Calculated properties

Q: What does r²SCAN with half a core hole give for an O atom (neighbours In at 2.12 Å (which has 5 O), In at 2.22 Å (6 O), In at 2.26 Å (6 O), In at 2.26 Å (6 O); 2.33 Å from the defect) at an O vacancy (charge +2; the missing O was bonded to 2 In and 1 Ga; nearest metals Ga at 2.3 Å, In at 2.5 Å, In at 2.5 Å, Ga at 2.6 Å and In at 2.9 Å) in amorphous indium gallium oxide with an atomic In:Ga ratio of 3:1 (broadening of 1 eV, energy axis shifted so the ZnO peak matches experiment) (remark: not checked against measurements; a learned potential made the glass)?
A: The O K-edge absorption intensity at the top of peak 1 of 2 (as a cross section) is 1.31 Mb and the oxygen K-edge photoabsorption cross section at peak 2 of 2 is 0.99 Mb.

Task: estimate the r²SCAN with half a core hole result for an O atom (neighbours Ga at 1.82 Å (which has 5 O), Ga at 1.86 Å (5 O), In at 2.07 Å (5 O); 3.01 Å from the defect) at an O vacancy (charge 0; the missing O was bonded to 1 In and 2 Ga; nearest metals Ga at 1.6 Å, Ga at 1.6 Å, In at 2.3 Å, Ga at 3.5 Å and Ga at 3.8 Å) in In-Ga-Zn oxide (amorphous, 2:3:1 metal atomic ratio) (broadening of 1 eV, energy axis shifted so the ZnO peak matches experiment) (remark: not checked against measurements; a learned potential made the glass).
Answer: O K-edge absorption intensity at the top of peak 1 of 3 (as a cross section) 0.75 Mb, oxygen K-edge photoabsorption cross section at peak 2 of 3 0.93 Mb and O K-edge absorption cross section at the 3rd of 3 peaks 0.87 Mb

Q: What does r²SCAN with half a core hole give for an O atom (neighbours Zn at 1.98 Å (which has 4 O), Zn at 2.04 Å (4 O), Zn at 2.06 Å (4 O), In at 2.17 Å (6 O)) in amorphous indium zinc oxide with an atomic In:Zn ratio of 1:2 (quenched structure 7, no defects, broadening of 1 eV, energy axis shifted so the ZnO peak matches experiment) (remark: not checked against measurements; a learned potential made the glass)?
A: The O K-edge absorption intensity at the top of peak 1 of 2 (as a cross section) is 1.34 Mb and the oxygen K-edge photoabsorption cross section at peak 2 of 2 is 0.55 Mb.

Q: What does LAK with a full core hole on r²SCAN geometries give for an O atom (neighbours Ga at 1.90 Å (which has 5 O), Ga at 1.98 Å (6 O), In at 2.25 Å (6 O), In at 2.29 Å (6 O)) in amorphous In-Ga oxide (In:Ga = 2:1) (defect-free, quenched sample 2, 1 eV broadening, energy scale calibrated to ZnO's measured peak) (remark: not checked against measurements; a learned potential made the glass)?
A: The O K-edge absorption intensity at the top of peak 1 of 2 (as a cross section) is 1.22 Mb and the oxygen K-edge photoabsorption cross section at peak 2 of 2 is 0.81 Mb.

Q: What does LAK with a full core hole on r²SCAN geometries give for an O atom (neighbours In at 2.05 Å (which has 5 O), In at 2.06 Å (5 O), In at 2.13 Å (6 O)) in amorphous In-Zn oxide (In:Zn = 5:1) (defect-free, quenched sample 3, 1 eV broadening, energy scale calibrated to ZnO's measured peak) (remark: not checked against measurements; a learned potential made the glass)?
A: The O K-edge absorption intensity at the top of peak 1 of 3 (as a cross section) is 0.91 Mb, the oxygen K-edge photoabsorption cross section at peak 2 of 3 is 0.70 Mb and the O K-edge absorption cross section at the 3rd of 3 peaks is 0.57 Mb.

Task: estimate the LAK with a full core hole on r²SCAN geometries result for an O atom (neighbours Ga at 1.91 Å (which has 4 O), Ga at 1.93 Å (4 O), Ga at 2.00 Å (4 O); 2.1 Å from the defect) at an O vacancy (charge +2; the missing O was bonded to 3 Ga; nearest metals Ga at 1.9 Å, Ga at 2.8 Å, Ga at 2.9 Å, Ga at 3.1 Å and Ga at 3.6 Å) in amorphous Ga-Zn oxide (Ga:Zn = 5:1) (1 eV broadening, energy scale calibrated to ZnO's measured peak) (remark: not checked against measurements; a learned potential made the glass; includes a lasting rearrangement of the glass).
Answer: O K-edge absorption intensity at the top of peak 1 of 2 (as a cross section) 1.70 Mb and oxygen K-edge photoabsorption cross section at peak 2 of 2 0.58 Mb

Q: What does LAK with a full core hole on r²SCAN geometries give for an O atom (neighbours Ga at 1.81 Å (which has 4 O), Ga at 1.84 Å (4 O), Zn at 2.01 Å (4 O)) in low-density amorphous InGaZnO4 (5.24 g/cm³) (quenched structure 8, no defects, broadening of 1 eV, energy axis shifted so the ZnO peak matches experiment) (remark: not checked against measurements; a learned potential made the glass)?
A: The O K-edge absorption intensity at the top of peak 1 of 2 (as a cross section) is 1.33 Mb and the oxygen K-edge photoabsorption cross section at peak 2 of 2 is 0.41 Mb.

Q: What does r²SCAN with a full core hole give for an O atom (neighbours In at 2.11 Å (which has 5 O), In at 2.15 Å (6 O), In at 2.23 Å (4 O), In at 2.38 Å (6 O); 1.89 Å from the defect) at an O vacancy (charge 0; the missing O was bonded to 3 In; nearest metals In at 2.1 Å, In at 2.2 Å, In at 2.8 Å, In at 3.6 Å and In at 3.6 Å) in amorphous In-Ga-Zn oxide (In:Ga:Zn = 10:1:1) (1 eV broadening, energy scale calibrated to ZnO's measured peak) (remark: not checked against measurements; a learned potential made the glass; it may ionize in a larger cell; includes a lasting rearrangement of the glass)?
A: The O K-edge absorption intensity at the top of peak 1 of 2 (as a cross section) is 0.99 Mb and the oxygen K-edge photoabsorption cross section at peak 2 of 2 is 0.79 Mb.

Task: estimate the r²SCAN with half a core hole result for an O atom (neighbours Ga at 1.85 Å (which has 4 O), Ga at 1.97 Å (5 O), In at 2.25 Å (6 O), In at 2.63 Å (6 O)) in In-Ga-Zn oxide (amorphous, 3:2:1 metal atomic ratio) (quenched structure 3, no defects, broadening of 1 eV, energy axis shifted so the ZnO peak matches experiment) (remark: not checked against measurements; a learned potential made the glass).
Answer: O K-edge absorption intensity at the top of peak 1 of 2 (as a cross section) 1.20 Mb and oxygen K-edge photoabsorption cross section at peak 2 of 2 0.92 Mb

Q: What does r²SCAN with a full core hole give for an O atom (neighbours In at 2.00 Å (which has 6 O), In at 2.10 Å (6 O), In at 2.10 Å (5 O); 3.4 Å from the defect) at an O vacancy (charge 0; the missing O was bonded to 2 In and 2 Zn; nearest metals Zn at 1.6 Å, In at 1.7 Å, In at 2.4 Å, Zn at 2.4 Å and Zn at 3.7 Å) in In-Ga-Zn oxide (amorphous, 2:1:3 metal atomic ratio) (broadening of 1 eV, energy axis shifted so the ZnO peak matches experiment) (remark: not checked against measurements; a learned potential made the glass)?
A: The O K-edge absorption intensity at the top of peak 1 of 2 (as a cross section) is 1.00 Mb and the oxygen K-edge photoabsorption cross section at peak 2 of 2 is 0.79 Mb.

Task: estimate the r²SCAN with half a core hole result for an O atom (neighbours Ga at 1.86 Å (which has 4 O), Ga at 1.89 Å (4 O), Ga at 1.89 Å (4 O)) in amorphous gallium zinc oxide with an atomic Ga:Zn ratio of 1:1 (quenched structure 6, no defects, broadening of 1 eV, energy axis shifted so the ZnO peak matches experiment) (remark: not checked against measurements; a learned potential made the glass).
Answer: O K-edge absorption intensity at the top of peak 1 of 2 (as a cross section) 1.03 Mb and oxygen K-edge photoabsorption cross section at peak 2 of 2 1.33 Mb

Q: What does r²SCAN with a full core hole give for an O atom (neighbours Ga at 1.81 Å (which has 4 O), Ga at 1.85 Å (4 O), Ga at 1.97 Å (5 O)) in amorphous indium gallium oxide with an atomic In:Ga ratio of 1:5 (quenched structure 1, no defects, broadening of 1 eV, energy axis shifted so the ZnO peak matches experiment) (remark: not checked against measurements; a learned potential made the glass)?
A: The O K-edge absorption intensity at the top of peak 1 of 2 (as a cross section) is 1.26 Mb and the oxygen K-edge photoabsorption cross section at peak 2 of 2 is 0.40 Mb.

Task: estimate the r²SCAN with a full core hole result for an O atom (neighbours Ga at 1.97 Å (which has 5 O), Ga at 1.99 Å (6 O), In at 2.16 Å (6 O), In at 2.17 Å (6 O)) in In-Ga-Zn oxide (amorphous, 1:4:1 metal atomic ratio) (quenched structure 4, no defects, broadening of 1 eV, energy axis shifted so the ZnO peak matches experiment) (remark: not checked against measurements; a learned potential made the glass).
Answer: O K-edge absorption intensity at the top of peak 1 of 3 (as a cross section) 0.93 Mb, oxygen K-edge photoabsorption cross section at peak 2 of 3 0.80 Mb and O K-edge absorption cross section at the 3rd of 3 peaks 0.43 Mb

Task: estimate the LAK with a full core hole on r²SCAN geometries result for an O atom (neighbours Ga at 1.83 Å (which has 4 O), Zn at 1.93 Å (4 O), Zn at 1.94 Å (4 O)) in amorphous gallium zinc oxide with an atomic Ga:Zn ratio of 1:5 (quenched structure 2, no defects, broadening of 1 eV, energy axis shifted so the ZnO peak matches experiment) (remark: not checked against measurements; a learned potential made the glass).
Answer: O K-edge absorption intensity at the top of peak 1 of 3 (as a cross section) 1.03 Mb, oxygen K-edge photoabsorption cross section at peak 2 of 3 0.51 Mb and O K-edge absorption cross section at the 3rd of 3 peaks 0.52 Mb

Task: estimate the r²SCAN with half a core hole result for an O atom (neighbours Zn at 1.97 Å (which has 4 O), Zn at 2.02 Å (5 O), In at 2.13 Å (6 O), In at 2.17 Å (6 O)) in amorphous indium zinc oxide with an atomic In:Zn ratio of 2:1 (quenched structure 5, no defects, broadening of 1 eV, energy axis shifted so the ZnO peak matches experiment) (remark: not checked against measurements; a learned potential made the glass).
Answer: O K-edge absorption intensity at the top of peak 1 of 2 (as a cross section) 1.07 Mb and oxygen K-edge photoabsorption cross section at peak 2 of 2 0.63 Mb

Task: estimate the r²SCAN with a full core hole result for an O atom (neighbours Zn at 1.94 Å (which has 3 O), Zn at 1.98 Å (4 O), Zn at 1.98 Å (4 O), In at 2.16 Å (5 O); 3.17 Å from the defect) at an O vacancy (charge +2; the missing O was bonded to 1 In and 2 Zn; nearest metals In at 2.2 Å, Zn at 2.7 Å, Zn at 2.8 Å, Zn at 2.8 Å and Zn at 3.0 Å) in In-Ga-Zn oxide (amorphous, 5:1:6 metal atomic ratio) (broadening of 1 eV, energy axis shifted so the ZnO peak matches experiment) (remark: not checked against measurements; a learned potential made the glass; includes a lasting rearrangement of the glass).
Answer: O K-edge absorption intensity at the top of peak 1 of 3 (as a cross section) 0.98 Mb, oxygen K-edge photoabsorption cross section at peak 2 of 3 0.99 Mb and O K-edge absorption cross section at the 3rd of 3 peaks 0.48 Mb

Q: What does LAK with a full core hole on r²SCAN geometries give for an O atom (neighbours Ga at 1.84 Å (which has 4 O), In at 2.17 Å (6 O), In at 2.19 Å (6 O)) in amorphous In-Ga-Zn oxide (In:Ga:Zn = 3:1:1) (defect-free, quenched sample 8, 1 eV broadening, energy scale calibrated to ZnO's measured peak) (remark: not checked against measurements; a learned potential made the glass)?
A: The O K-edge absorption intensity at the top of peak 1 of 2 (as a cross section) is 1.25 Mb and the oxygen K-edge photoabsorption cross section at peak 2 of 2 is 0.85 Mb.